DFT results

Formula  Symmetry  Functional  Result
MoNbRh6  P4/mmm  r2SCAN meta-GGA  Nb 4d PDOS at EF (states/eV/Nb atom) 0.31; Mo 4d PDOS at EF (states/eV/Mo atom) 0.54; Rh 4d PDOS at EF (states/eV/Rh atom) 0.60
La2ZnZr  P4mm  r2SCAN meta-GGA  net spin moment 0.00 μB/atom